| formula | symmetry | system | measured | functional | remark | result |
|---|---|---|---|---|---|---|
| tetragonal Ga2MgN4Si | No. 121 | V_{N} center | - | DD-RSH-CAM | - | acceptor ionization energy (-1/0) 4.38 eV; Ec − ε(-1/0) 0.45 eV |
| brownmillerite GaO5ScSr2 | - | H_{i} center | - | r²SCAN with HSE06 band edges | - | ε(-1/+1) − Ev 2.84 eV; Ec − ε(-1/+1) 1.66 eV |
| tetragonal InNaS4Sn | No. 82 | In_{Na} center | - | hybrid DFT (HSE06) | further charges may be stable | ε(+1/+2) − Ev 1.61 eV; Ec − ε(+1/+2) 1.56 eV; ε(0/+1) − Ev 1.72 eV; donor ionization energy (0/+1) 1.46 eV |
| monoclinic MgTe3Zn2 | No. 9 | Zn_{i} center | - | hybrid DFT (HSE06) | further charges may be stable | ε(0/+2) − Ev 1.32 eV; Ec − ε(0/+2) 1.27 eV |
| Ba2SrTeO6 | R-3 | K on Ba's site | - | r²SCAN with HSE06 band edges | further charges may be stable | acceptor ionization energy (-1/0) 1.03 eV; Ec − ε(-1/0) 4.25 eV |
| orthorhombic Ca2S4Si | No. 62 | V_{Si} center | - | r²SCAN with HSE06 band edges | further charges may be stable | ε(0/+2) − Ev 1.55 eV; Ec − ε(0/+2) 2.70 eV; ε(-2/0) − Ev 2.59 eV; Ec − ε(-2/0) 1.66 eV; ε(-3/-2) − Ev 2.94 eV; Ec − ε(-3/-2) 1.31 eV |
| orthorhombic P2Sr2Zn | No. 72 | H_{i} center | - | DD-RSH-CAM | - | ε(-1/+1) − Ev 1.04 eV; Ec − ε(-1/+1) 0.57 eV |
| PbFCl-type ClNdO | - | V_{O} center | - | r²SCAN with HSE06 band edges | further charges may be stable; 4f levels left out | ε(+1/+2) − Ev 3.20 eV; Ec − ε(+1/+2) 2.87 eV; ε(0/+1) − Ev 4.20 eV; donor ionization energy (0/+1) 1.87 eV |
| monoclinic GaInO4Zn | No. 10 | (N_{O} + F_{i}) complex, ordered alloy | - | hybrid DFT (HSE06) | N_O–F_i can rearrange into a lower defect | ε(-2/-1) − Ev 2.49 eV; Ec − ε(-2/-1) 0.49 eV |
| trigonal MgO2Zn | No. 156 | Li_{Zn} center | - | r²SCAN with HSE06 band edges | further charges may be stable | acceptor ionization energy (-1/0) 1.01 eV; Ec − ε(-1/0) 2.53 eV |
| hexagonal Ca3Ge4 | No. 176 | In_{Ge} center, Wyck. 6h, x/a = 0.37, y/b = 0.06, z/c = 0.25 | - | hybrid DFT (HSE06) | - | acceptor ionization energy (-1/0) 0.40 eV; Ec − ε(-1/0) 0.30 eV |
| 4H-SiC | P63mc | V on C's site, site 2a at 0 0 0.19 | SiC (4H, P63mc): defect level above the valence band 1.4 eV (for V, donor), defect level below the conduction band 1.73 eV (single crystal, for V, donor, V4+/V5+, optical threshold peak, n-type sample, optical admittance spectroscopy) | r²SCAN with HSE06 band edges | - | ε(+1/+2) − Ev 1.33 eV; Ec − ε(+1/+2) 1.81 eV; ε(0/+1) − Ev 1.92 eV; donor ionization energy (0/+1) 1.22 eV |